Simulation summary

vdW-DF-cx gives rhombohedral Ga6Au6Ni2Co (space group R3, No. 146) (remark: doubtful: it includes the strain energy of another functional's geometry) a mixing energy relative to CoAu2Ga2 and NiAu2Ga2 in the P3m1 structure of 0.870 meV atom⁻¹.